First-principles data

According to r2SCAN+rVV10, RbAg2ICl6 [P1] has a minimum iodine–chlorine bond distance d_min of 2.45 Å, a minimum silver–chlorine bond distance d_min of 2.48 Å and a minimum rubidium–chlorine bond distance d_min of 3.20 Å.
According to r2SCAN+rVV10, Na3BaSr2Bi3 [No. 38] has a minimum sodium–bismuth bond distance d_min of 3.17 Å, a minimum strontium–bismuth bond distance d_min of 3.49 Å and a minimum barium–bismuth bond distance d_min of 3.59 Å.